Simulation summary

crystal & space group & system & functional & remark & result \\
\hline
a-HfO$_{2}$/a-Al$_{2}$O$_{3}$ stack & - & O atom (bonded to 3 Al at 1.77 to 1.84 Å; 3.4 Å from the defect's centre; 4.7 Å into the amorphous Al2O3 from the other interface) at an O vacancy (charge +2; 5.1 Å into the amorphous Al2O3 from the interface) in a stack & PBEsol ΔSCF on HSE06 geometries & atoms' shifts narrowly missed their lab check; one small model of the interface; includes a wider rearrangement of the stack & ΔBE(O 1s) vs. the interior mean of defect-free amorphous Al$_{2}$O$_{3}$ 1.21 eV; initial-state contribution to the O 1s core-level shift relative to the mean line position inside defect-free amorphous Al$_{2}$O$_{3}$ 1.05 eV; screening contribution to the O 1s binding-energy shift with respect to the average inside the a-Al$_{2}$O$_{3}$ without the defect 0.16 eV \\
GaN(0001) with OH (θ = 3/4) and H$_{2}$O (θ = 1/4) coadsorbed on separate top-layer Ga atoms & - & Al atom (in C2H6Al; bonded to 2 C, and to 2 O of the surface) of the adsorbed product of the step O-H* + AlMe3 → O-AlMe2* + CH4, adsorbed at an areal density of 0.95/nm² & r2SCAN on r2SCAN+rVV10 geometries & the slab has an unscreened polarization field; the surface is metastable, as it has a lower form; the product may have lower forms & net Bader charge of the aluminum atom in the ground state 2.37 e; atoms-in-molecules (AIM) charge on Al with the core vacancy present and its charge counted 2.56 e; core-hole-induced increase in the adsorbate's Bader electron count (overestimates CT) 0.26 \\
bare tetragonal SrTiO3(001), TiO2-ended & - & ordered monolayer of the amine C4H11N (R-NH2 → RNH2*, R = butyl), 3.3 molecules per nm², 1 per cell & rev-vdW-DF2 & this kind of calculation missed its lab check; such changes were mostly too negative & vacuum level shift ΔE$_{vac}$ on coating, excluding band bending -2.11 eV \\
single Ru adatom on the Cu(111) surface alloy with 25 at.% Cr in the outermost layer & - & - & GGA-PBEsol & the program warned about an electronic state; functionals disagree on its spin; the added element's arrangement is assumed & shortest distance to an Cr atom at the most stable adsorption site 1.95 Å; h$_{ad}$ at the global-minimum site (zero at the clean surface's outermost atom) 1.51 Å; Bader charge at the preferred adsorption site -0.16 e; absolute value of the Hirshfeld-projected spin moment on the adatom, most stable site 0.01 Bohr magnetons \\
hydroxylated monoclinic HfO$_{2}$($\bar{1}$11) with terminal and bridging OH densities of 2.3 and 2.3 nm⁻² respectively & - & band of the W-O stretch of O bonded to three Hf and W (mixed with the symmetric Hf-O stretch of O bonded to three Hf and W; one mode per cell) at the reacting site after the step O-H* + WF6 → O-WF5* + HF, cell area 1.3 nm² & r2SCAN+rVV10 & such values missed their lab check in r2SCAN+rVV10; other bonds also changed, which the equation doesn't show; the product may have lower forms & harmonic vibrational wavenumber ν̃ 621 cm-1; harmonic wavenumber ν̃ of the deuterated analogue (D instead of H) 621 cm-1 \\
gaseous Cu(acac)(C2Me2) & - & name: (acetylacetonato)(2-butyne)copper & B2GP-PLYP-D3(BJ)//ωB97X-D3(BJ) & not checked against measurements & vertical IE 8.02 eV \\
MgZn$_{7}$Se$_{8}$ & F$\bar{4}$3m & Si$_{i}$ center, ordered phase of the alloy & HSE & the guest may have taken a host atom's site & nearest-neighbour Si–Se distance, charge state +4 2.28 Å \\
a shorted capacitor of wurtzite Al0.67Sc0.33N (0001) between Mo(110) electrodes & - & 8 cation planes thick, ordered alloy with zigzag chains of the rarer cation, bcc Mo strained to fit the film, abrupt single-domain model, with Ru in place of the metal of the electrode's first plane at its top interface, polarized toward the top interface & PBEsol with a finer k-mesh on r2SCAN+rVV10 geometries & the same calculation in HSE06 missed its lab check; an electrode reconstructed & E$_{C}$ − E$_{F}$ at the interface that the polarisation points away from 0.83 eV; Schottky barrier for electrons Φ$_{Bn}$ (P toward the contact) 1.08 eV; hole barrier height for polarization directed away from the interface 2.02 eV; p-type Schottky barrier with polarisation pointing towards the interface 1.77 eV \\
4H-SiC & - & nearest-neighbor Mg$_{Si}$–Mg$_{Si}$ pair, 4H polytype, charge +1, spin 5/2, on the hexagonal site of Si and the quasi-cubic site of Si, about Cs symmetry, nucleus: C with 3 Si at 1.84 to 1.86 Å and 1 Mg at 2.11 Å, 3.46 Å from the atom with the most spin, mean of 2 alike & r2SCAN on HSE06 geometries & - & ∫(ρ↑ − ρ↓) dV over the atom's Voronoi cell 0.430 electrons \\
Mn diffusion along the Cu(111)/Mo(110) coincidence interface & - & commensurate 10:8 supercell, rotated 5.3°, with Mo strained 0.3%/-1.7% & r²SCAN & this method missed its lab check; an idealized interface & diffusion activation energy along [$\bar{1}$01], including any defect formation 1.78 eV; diffusion activation energy along [1$\bar{2}$1], including any defect formation 1.70 eV; activation energy difference relative to bulk diffusion, along the easiest direction -0.18 eV; activation energy in the easiest direction minus the bulk value, plus the segregation energy -0.33 eV \\
(100) surface of δ-ZnCl$_{2}$ & - & top Zn atom (originally bonded to 4 Cl) carrying 2 OH (the surface has 2 Cl fewer), 1.82 nm² surface cell & r2SCAN+rVV10 & a state may be metastable & Bader net atomic charge (NAC) of Zn 1.30 e; combined Bader charge of the ligands -1.29 e; displacement of the Zn atom toward the vacuum -0.29 Å; minimum Zn-surface bond length 2.32 Å; residual coordination number of the Zn atom to the surface 2 \\
β-ZrF$_{4}$(100) surface & - & ligand transfer F* + AlCl(CH3)2 → CH3* + AlFCl(CH3), which hands CH3 to a top Zr atom (originally bonded to 6 F; already with 1 CH3 in place of as many F), 1.54 nm² surface cell & r2SCAN+rVV10 & this method missed its lab check on barriers; a barrierless path may exist; a higher saddle may lie on the way; a lower path may exist; the barrier may be largely the molecule's release from another site & reaction barrier with respect to the adsorbed reactant 1.07 eV; TS energy relative to separated reactants -0.70 eV; energy barrier of the back reaction from the adsorbed products 0.19 eV \\
β-Si$_{3}$N$_{4}$ & - & nearest-neighbor Si$_{N}$–Ti$_{Si}$ pair, charge +3, spin 1, on the N site with 3 Si at a mean 1.74 Å, about Cs symmetry, nucleus: Si with 4 N at 1.72 to 1.80 Å, 3.67 Å from the atom with the most spin, mean of 2 alike & PBEsol on HSE06 geometries & the isotropic part lacks core polarization & Fermi-contact hyperfine coupling a for silicon-29 -4.20 MHz; A$_{dip}$(²⁹Si) (A∥ = A$_{iso}$ + 2A_dip) -0.45 MHz \\
Ru & P6$_{3}$/mmc & Pt on Ru's site at the coherent twin boundary on (10-11) & r²SCAN & not checked against measurements; the reference site may not be converged & E$_{seg}$ at the tighter in-plane site of the fault, negative for binding -0.007 eV; E$_{seg}$ at the most stable site near the fault, negative for binding -0.054 eV \\
bare TiN(100) surface & - & band of the rock of CH3 bonded to Si (the 3rd highest in wavenumber of 3 such; one mode per cell) at the reacting site after the step SiMe3Cl → SiMe3* + Cl*, cell area 1.2 nm² & GGA-PBEsol & not checked against measurements; the product may have lower forms & I$_{IR}$ per cell (E ⊥ surface) 0.0 km/mol \\
zinc-blende InP & - & S$_{P}$ center, most stable geometry for each charge state & HSE & - & isotropic elastic dipole in charge state +1 with the Fermi level at the VBM (positive for lattice expansion) 1.1 eV \\